Simulation summary

BaPdSb [P6₃/mmc, no. 194], (101̄2)-oriented surface; r²SCAN; work function: 3.63 eV
Zr₃Mo₂Ga₃B [P6₃/mcm, no. 193], (112̄0)-oriented surface; r²SCAN; work function: 4.14 eV
PdTl₂ [Fm3̄m, no. 225], (110)-oriented surface; r2SCAN+rVV10; work function: 4.08 eV
β-molybdenum monoboride, (111)-oriented surface; r2SCAN+rVV10; work function: 4.83 eV